| formula | case | functional | remark | result |
|---|---|---|---|---|
| SiO₂ in a low-density amorphous state | one CO2 molecule, at one cell's limiting aperture, a ring window of 9 Si and 9 O atoms, centered 2.83 Å from the closest atom of the undeformed glass, nearest contact C–O 2.89 Å | transition-state theory on r2SCAN+rVV10 | not checked against measurements; the glass is a bond-switching model; uncertain by an order of magnitude or more; a real film may be far more permeable | decimal logarithm of the permeability P (mol m⁻¹ s⁻¹ Pa⁻¹) of that simulation cell in the dilute-gas limit at 200 °C -12.8; decimal logarithm of the permeability P (mol m⁻¹ s⁻¹ Pa⁻¹) of that simulation cell in the dilute-gas limit at 400 °C -13.4; decimal logarithm of the permeability P (mol m⁻¹ s⁻¹ Pa⁻¹) of that simulation cell in the dilute-gas limit at 900 °C -13.9 |
| porous organosilicate glass (SiCOH) with a CH3:Si ratio of 2:3 (Si₂₇C₁₈O₄₅H₅₄ model) | one H2O molecule | transition-state theory on r2SCAN on r2SCAN+rVV10 geometries | the same calculation in r2SCAN+rVV10 missed its lab check on average over such films; the glass is a bond-switching model; may hold only below about 10^5 Pa; uncertain by an order of magnitude or more; a real film may be far more permeable; in some cells one of the path's saddles is unconfirmed, so the barrier may be too low, or a lower path may be missing | log10 permeability in mol/(m s Pa) at 25 °C (dilute-gas limit, median of 5 cells) -12.4 |
| amorphous silicon oxycarbide with 9% C and no H (modelled as Si42C10O64) | one H2 molecule | transition-state theory on PBE0-D3(BJ) on r2SCAN+rVV10 geometries | not checked against measurements; the glass is a bond-switching model; uncertain by an order of magnitude or more; a real film may be far more permeable | log10 permeability in mol/(m s Pa) at 25 °C (dilute-gas limit, median of 5 cells) -16.2; log10 permeability in mol/(m s Pa) at 200 °C (dilute-gas limit, median of 5 cells) -15.0; log10 permeability in mol/(m s Pa) at 400 °C (dilute-gas limit, median of 5 cells) -14.4; log10 permeability in mol/(m s Pa) at 900 °C (dilute-gas limit, median of 5 cells) -13.7 |